Computed values

compound	space group	case	functional	remark	result
bare Ru(0001)	-	reaction EtSH → SEt* + H* (by S-H scission; EtSH = ethanethiol), 1.01 nm² cell	rev-vdW-DF2//r2SCAN+rVV10	not checked against measurements	energy of the adsorbed products relative to the separated reactants -3.01 eV
a free-standing (111) film of 5 cation layers cut from polar orthorhombic (Pca21) Hf0.5Zr0.5O2	-	polar axis c, Hf and Zr in alternate planes, at +1.5% biaxial strain, bare	r2SCAN+rVV10	not checked against measurements; the k-mesh can miss a band edge	electron affinity χ of the positively poled surface, referenced to the bulk conduction band minimum 2.13 eV; electron affinity from the bulk CBM at the negative polar surface 3.41 eV
a-InGaZnO$_{4}$ at a low density of 4.75 g/cm³	-	O atom (bonded to 2 Ga and 1 Zn at 1.86 to 1.98 Å), non-defective cell, melt-quench realization 5	LAK on r2SCAN geometries	such values missed their lab check; a learned potential made the glass	¹⁷O NMR quadrupolar coupling parameter C_Q 4.01 MHz
Mo(110) (clean surface)	-	reaction [C5H14NSi]* + TaCl5 → Cl* + [C5H14NSi]TaCl4* at a full inhibitor layer of (dimethylamino)trimethylsilane (bound by SiMe3(NMe2) → SiC5H14N* + ½ H2; 2.0 per nm²), 1.54 nm² slab cell, gas phase at 10 Pa	transition-state theory on r2SCAN+rVV10	not checked against measurements; an upper limit; with estimated vibrations	log10 of the reactive sticking coefficient at 400 °C 0.0
a free-standing (001) film of 3 cation layers cut from polar orthorhombic (Pca21) ZrO2	-	polar axis c, with 2 H2O taken up on each face and 1 × (H⁺ taken off on the positive face and H⁺ added on the negative face) per 27 Å² cell	r2SCAN+rVV10	not checked against measurements	mean QTAIM charge of the cations in cation plane 1 from the surface at the positive end of the polarization 2.69 e; mean QTAIM charge of the cations in cation plane 2 from the surface at the positive end of the polarization 2.68 e; mean QTAIM charge of the cations in cation plane 3 from the surface at the positive end of the polarization 2.69 e
otherwise H-terminated Si(001)-2×1	-	band of the symmetric Si-H stretch of SiH3 bonded to Ge (one mode per cell) at the reacting site after the step SiH3Cl(g) → SiH3* + Cl* (at the two atoms of one dimer (bare Ge and bare Ge)), in-plane cell area of 2.4 nm²	r2SCAN+rVV10	the product may have lower forms	⟨d⟩ of the stretching bonds 1.484 Å; k$_{∥}$ (Cartesian, interatomic, along the bond) 16.8 eV/Å²
amorphous SiO$_{2}$ surface bearing 4.1 OH groups per nm²	-	(diethylamino)trimethylsilane adsorbed, 1.45 nm² slab cell, gas phase at 10 Pa	transition-state theory on rev-vdW-DF2//r2SCAN+rVV10	not checked against measurements; one patch of a glass that a learned potential made; the slab has a lower form	log10 θ$_{eq}$ of the intact molecule at 250 °C, neglecting reactions -5.8
rutile TiO$_{2}$ supercell (8 formula units) with 1 Si substituting for Ti	-	film with +2% biaxial strain in the (110) plane, C2 symmetry, ideal rutile frame with a ≤ b	PBEsol on r2SCAN+rVV10 geometries	not checked against measurements; for one orientation of the dopants	a-axis Born effective charge averaged over the O atoms -2.85 e; bb component of the Born effective charge tensor averaged over O sites -2.85 e; average dynamical effective charge of oxygen in the c direction -3.50 e
fcc copper (100) with a clean, smooth surface	-	smallest surface unit cell	r2SCAN	-	top interlayer relaxation Δd$_{12}$ (negative = contraction) -3.1 %
dissociative ionization of gaseous SnCl$_{2}$(AsH$_{3}$) into SnCl(AsH$_{3}$) + Cl⁺ + 2 e⁻ by electron impact	-	-	PBE0-D3(BJ)//ωB97X-D3(BJ)	not checked against measurements	thermochemical threshold at 0 K 16.91 eV
4H-SiC	P63mc	F on C's site, 4H polytype, hexagonal (h) C site, charge -1, F relaxed off the site, no free-carrier scattering, 1e20 defects/cm³, averaged over directions	PBEsol (partly with r2SCAN force constants) + T-matrix and Boltzmann transport	the same calculation in r2SCAN missed its lab check on dopants that give free carriers; the defect's scattering is probably a little low; from a small supercell, whose images affect the defect strongly	phonon heat conductivity at a temperature of 200 K 237 W/m·K; phonon heat conductivity at a temperature of 400 K 109 W/m·K; phonon heat conductivity at a temperature of 600 K 76.3 W/m·K
Σ65 (740)[001] symmetric tilt grain boundary in fcc Ir	-	-	RPBE	not checked against measurements	work of separation per unit area 3.83 J/m2
Cu$_{2}$O(100) with a bridging OH density of 5.6 nm⁻², as a model of the native oxide on Cu	-	reaction Hf(NO3)4 → Hf(NO3)3* + NO3*, A = 1.43 nm² per cell	r2SCAN+rVV10	not checked against measurements	ΔE$_{rxn}$ (separated reactants → adsorbed products, surface annealed) -1.82 eV
the gas-phase reaction MoCl5(OH) → MoCl5 + OH	-	-	a collision-limit estimate on ωB97M-V//PBE0-D3(BJ)	not checked against measurements	log10(k∞,max/s⁻¹) at 200 °C -0.7; log10(k∞,max/s⁻¹) at 300 °C 2.5; log10(k∞,max/s⁻¹) at 400 °C 4.7
Sc$_{2}$Ni	Fd$\bar{3}$m	r²SCAN geometry	HSE06	-	average Fermi velocity 1.93 ×10⁵ m/s
fluorinated monoclinic HfO2(-111), with 18.3 F per nm²	-	surface Hf atom (bonded to 4 F and O, and to 2 N of the adsorbate; 0.1 Å below the adsorbate-free surface's top heavy atom) beside intact adsorbed SiMe2(NMe2)2, coverage 0.76 per nm²	r2SCAN ΔSCF on r2SCAN+rVV10 geometries	its lab check passed, but had no case like this; the surface is metastable, as it has a lower form; its calibration, in a metal, may not carry over; a bond of the surface opens; less sure for a transition metal in a compound	Hf 4f7/2 XPS peak position on a binding-energy scale zeroed at the adsorbate-free surface's vacuum level and calibrated with one measured line 24.93 eV